Crystal  Space group  Case  experiment  Theory  Work function [eV]
Pd2CaP2  I4/mmm, no. 139  (114) slab  -  r²SCAN+rVV10  3.80
SnNi2Mg  Fm-3m, no. 225  (110) slab, spin polarisation off  -  DFT (r2SCAN)  4.21
InPd5As  P4/mmm, no. 123  (113) slab  -  DFT (r2SCAN)  4.76
Rh2HfGd  Fm-3m, no. 225  (110) slab  -  DFT (r2SCAN)  3.59
Al3ReTh2  P6_3/mmc, no. 194  (11-22) slab  -  r²SCAN+rVV10  3.69
GaPt2Mg2  Immm, no. 71  (103) slab  -  DFT (r2SCAN)  4.11
Ga16Co3Y4  P4/mmm, no. 123  (111) slab, spin polarisation off  -  DFT (r2SCAN)  3.77
MoZrN2  Pnma, no. 62  (111) slab  -  DFT (r2SCAN)  3.61
GaFe4Mn  P-1, no. 2  (001) slab  -  DFT (r2SCAN)  3.79
Mn2LaGe2  I4/mmm, no. 139  (104) slab  -  DFT (r2SCAN)  3.59
TaV2C2  R-3m  (0001) surface  -  DFT (LDA)  4.69
Nb5As4  I4/m, no. 87  (120) slab  -  DFT (r2SCAN)  3.96
La2AgN  Cmcm  (130) surface  -  DFT (r2SCAN)  2.80
alpha-hafnium  -  (0001) slab  Hf (P63/mmc): work function = 3.65 eV (value at 0 K, vacuum thermionic emission)  DFT (r2SCAN)  4.47
Cr2Hf2C3  C2/m, no. 12  (001) slab  -  DFT (r2SCAN)  3.91
plutonium monosilicide  Pnma, no. 62  (111) slab  -  DFT (r2SCAN)  3.78
NiMn3Hf2  R-3m, no. 166  (02-21) slab  -  DFT (r2SCAN)  4.05
Ir2Tm3Si3  Cmcm, no. 63  (010) slab  -  DFT (r2SCAN)  3.08
CuLaSbO  P4/nmm, no. 129  (102) slab  -  DFT (r2SCAN)  3.96
L12 AlCu3  Pm-3m, no. 221  (111) slab  -  DFT (r2SCAN)  4.86
GaHo  Pm-3m, no. 221  (111) slab  -  DFT (r2SCAN)  3.68
Cu5K2Te5  Cmcm, no. 63  (021) slab  -  DFT (r2SCAN)  3.64
Ta3As  P4_2/nbc, no. 133  (110) slab  -  DFT (r2SCAN)  3.48
Ga8Ag3Y3  Immm, no. 71  (001) slab  -  DFT (r2SCAN)  3.84
Ga2AuTm  Cmcm, no. 63  (112) slab  -  DFT (r2SCAN)  4.02
La4Te3S  R-3m, no. 166  (01-15) slab  -  DFT (r2SCAN)  2.80
Bi2AuLa  P4/nmm, no. 129  (113) slab  -  r²SCAN+rVV10  3.99
ScPt5Ge  P4/mmm  (113) surface  -  DFT (r2SCAN)  5.05
Ir3FeEr2  P6_3/mmc, no. 194  (10-11) slab  -  DFT (r2SCAN)  3.29
Pt3Mg2B  P4_332, no. 212  (110) slab  -  DFT (r2SCAN)  3.76
Hf4C3  C2/c, no. 15  (110) slab  -  DFT (r2SCAN)  3.61
RuTi3O8  Immm, no. 71  (001) slab  -  DFT (r2SCAN)  5.91